Computed values

LDA gives Ga₃RuMg₃Ge₂ [P6̄2m] a density of states within about 0.2 eV of the Fermi energy of 0.266 states/eV per atom.